{"compound": "Zn2SnO4 (P4122) with Mo on 25% of the Sn sites (3.1×10²¹ cm⁻³)", "system": "periodic array of neutral dopants, at the undoped r2SCAN lattice, no spin-orbit coupling", "method": "TASK on r2SCAN geometries", "remark": "not checked against measurements", "calculated average energy of the lowest in-gap majority-spin Mo d state, referenced to the valence band maximum [eV]": 1.92, "calculated bottom of the lowest majority-spin Mo d level in the gap (above the valence band edge) [eV]": 1.78, "calculated upper edge of the lowest majority-spin Mo d impurity band in the gap above the valence band edge [eV]": 2.04, "occupancy of the lowest-lying majority-spin Mo d gap state [%]": 100, "share on Mo of the lowest majority-spin Mo d level in the gap [%]": 73}
{"compound": "Si0.5Ge0.5(100), with OH on each dimer's Si and H on its Ge, on alternate sides of the row", "system": "recoil ejection of GeH from the surface, kick along the outward normal to the group GeH as a whole, which has 2 Ge-Ge and 1 Ge-Si bonds to the surface and whose Ge lies 2.09 Å below the highest atom, 1.22 nm² cell at 0 K, one trajectory after a recoil of 8.068 eV, the departing fragment being the kicked atoms with any ligands that hung on them, less any that have broken away", "method": "r2SCAN molecular dynamics", "largest surface-ward force on the departing fragment [eV/Å]": 4.08, "height of the departing fragment above its starting position at the greatest restoring force [Å]": 1.07}
{"compound": "SiO2 on the basal planes of 4H-SiC", "system": "O atom (bonded to 2 Si at 1.59 to 1.60 Å with an angle of 133°; 3.0 Å from the defect's centre; 1.8 Å into the amorphous SiO2 from the interface at the C face (000-1) of 4H-SiC) at a C dangling bond (backed by three Si) with added F (charge 0; 0.2 Å into the 4H-SiC from the interface at the C face (000-1) of 4H-SiC) in a stack", "method": "PBEsol ΔSCF on HSE06 geometries", "remark": "atoms' shifts narrowly missed their lab check; one small model of the interface", "ΔBE (O 1s, same atom, with defect minus without) [eV]": -0.20, "initial-state term of ΔEB(O 1s) relative to the same atom in the defect-free model [eV]": -0.25, "final-state contribution to the O 1s core-level shift relative to the same atom without the defect [eV]": 0.05}
{"compound": "polar orthorhombic HfO2 (space group Pca2_1) with 6.25% of the cations replaced by Si and 6.25% by Ti", "system": "stress-free, one quasi-random Hf28Si2Ti2O64 cell", "method": "r2SCAN+rVV10", "remark": "the polar phase is strongly distorted", "effective coordination number of oxygen": 2.9, "average first-shell bond length of O [Å]": 2.057}
{"compound": "magnesium monoxide", "space_group": "#225", "system": "cleavage along the (111) plane, cut between atomic planes 1.21 Å apart, with O outermost on one side and Mg on the other", "method": "r2SCAN+rVV10 on r2SCAN geometries", "remark": "not checked against measurements", "rigid-block cohesive strength estimated at the separation of maximum traction in r2SCAN [GPa]": 87.8}
{"compound": "non-crystalline In-Zn oxide of metal composition In:Zn = 2:1", "system": "In atom (bonded to 5 O; 2.88 Å from the defect) at an O vacancy holding two H (charge +2; as one H on metal and a hydroxyl; the missing O was bonded to 4 In; nearest metals In at 1.9 Å, In at 2.0 Å, In at 2.4 Å, In at 2.6 Å and In at 3.3 Å)", "method": "HSE06 on r2SCAN geometries", "remark": "such values missed their lab check, which had only other elements; a learned potential made the glass; includes a lasting rearrangement of the glass; the sign means little, as η is near 1", "C_Q(¹¹⁵In) [MHz]": 108}
{"compound": "non-crystalline Ga-Zn oxide of metal composition Ga:Zn = 1:1", "system": "O atom (bonded to 2 Ga and 1 Zn at 1.86 to 1.96 Å), defect-free, quenched sample 5", "method": "r2SCAN with semicore states", "remark": "such values missed their lab check; a learned potential made the glass; the sign means little, as η is near 1", "¹⁷O NMR quadrupolar coupling parameter C_Q [MHz]": 3.29}
{"compound": "reaction H3PO4 + Si(OH)3(OGa(OH)2(H2O)) → P(O)(OH)2(OGa(OH)2(H2O)) + Si(OH)4 in water", "system": "undissociated molecules at 1 mol/L in pure water, no explicit solvent", "method": "r2SCAN-D4/SMD//B3LYP-D4", "remark": "checked against only a few measurements", "ΔG of reaction (25 °C) [kJ/mol]": -25.4}
{"compound": "hexagonal germanium oxide", "system": "germanium vacancy (V_Ge), net spin 0 μB at charge -2 and 1 μB at charge -3, in a metastable form at charge -2", "method": "r2SCAN", "remark": "a lower electronic state was found; one charge is never the lowest (negative U); an unsure charge correction; such energies were too low in their lab check", "E_opt (vertical), electron photoionization to the conduction band from charge -3 [eV]": 3.64, "vertical PL energy, valence band hole captured by the defect at q = -3 [eV]": 0.58}
{"compound": "reaction NO* → N* + O* on Al/Cu-terminated η2-CuAl(001) (axes b < c < a)", "method": "harmonic transition-state theory on optB88-vdW//rev-vdW-DF2", "remark": "the same calculation in rev-vdW-DF2 missed its lab check on barriers", "decadic logarithm of the forward rate coefficient in s⁻¹ at 200 °C": 11.9, "decadic logarithm of the forward rate coefficient in s⁻¹ at 300 °C": 12.1, "decadic logarithm of the forward rate coefficient in s⁻¹ at 400 °C": 12.2, "log₁₀(k_−1/s⁻¹), reverse step, per site with θ = 1 for each reacting adsorbate, T = 300 °C": -10.8}
{"compound": "zinc-blende ZnS", "system": "hydrogen interstitial (H_i), net spin 1 μB at charge 0 and 0 μB at charge -1", "method": "HSE06", "remark": "one charge is never the lowest (negative U); from an extrapolated curve; such barriers missed their lab check, and real ones can be far lower", "classical hole trapping barrier from configuration-coordinate potential energy curves, defect charge -1 before capture [eV]": 0.45}
{"compound": "bare wurtzite ZnO(10-10)", "system": "ordered monolayer of the thiol C6HF5S (R-SH → RS* + H*, R = pentafluorophenyl, H* on a surface anion)", "method": "BEEF-vdW on rev-vdW-DF2 geometries", "remark": "not checked against measurements; a small difference, which magnifies errors", "differential reaction energy per molecule from 2.39 to 2.98 molecules/nm² (negative = favorable) [eV]": -2.1, "differential reaction energy per molecule from 2.98 to 3.98 molecules/nm² (negative = favorable) [eV]": -1.5}
{"compound": "Si(100)-(2×1):Cl with one Cl on each dimer atom", "system": "etch step (*Si)2(*SiCl)SiCl + H(g) → (*Si)(*SiCl)SiHCl + *Si• (H• breaking the Si-Si back bond), 1.18 nm² cell", "method": "RPBE//r2SCAN+rVV10", "remark": "r2SCAN+rVV10 missed its lab check on barriers; semilocal DFT tends to lower or remove radicals' barriers; the saddle may be that of another motion", "energy barrier from the adsorbed state [eV]": 0.08, "transition state energy with respect to the separated reactants [eV]": 0.15, "transition-state energy relative to the final state, ETS − EFS [eV]": 0.75, "overall energy barrier (largest energy rise from any state to any later state) [eV]": 0.15}
{"compound": "amorphous SiO2 with 4.1 OH per nm²", "system": "band of the antisymmetric deformation of CH3 bonded to O (4 modes per cell) at the reacting site after the step O-H* + O-Hf(OMe)3* → (O)2Hf(OMe)2* + MeOH (earlier: Hf(OMe)4 monomer binds at O-H and loses OMe as MeOH), 1.5 nm² cell", "method": "rev-vdW-DF2", "remark": "not checked against measurements; one small patch, and a learned potential made the glass; the product may have lower forms", "IIR per cell (E ⊥ surface) [km/mol]": 9.6}
{"compound": "reactant complex (RC) of the protolysis InCl2F(g) + HCl(g) → InCl3(g) + HF(g)", "system": "singlet", "method": "ωB97M-V//ωB97X-D3(BJ)", "remark": "not checked against measurements", "enthalpy relative to the separated reactants at 298 K [kJ/mol]": -43.9}
{"compound": "a shorted capacitor of tetragonal (P4mm) PbTiO3 (001) on SrO-ended SrRuO3(001) and under Au(001)", "system": "17 cation planes thick, ending in TiO2, cubic perovskite SrRuO3 and fcc Au strained to fit the film, abrupt single-domain model, polarized away from the top interface", "method": "r2SCAN+rVV10", "remark": "the same calculation in HSE06 missed its lab check; the top electrode is strained by up to 5.7%; sensitive to the k-mesh; carriers spilled into the film in r2SCAN+rVV10, so barriers and fields reflect a pinned band edge, not the interface", "electron injection barrier at the electrode from which the polarization points away [eV]": 0.93, "n-type Schottky barrier with polarisation pointing towards the interface [eV]": -0.34, "hole SBH at the interface on the tail side of the polarization vector [eV]": 1.03, "φBp at the interface where P points from the film into the electrode [eV]": 2.30}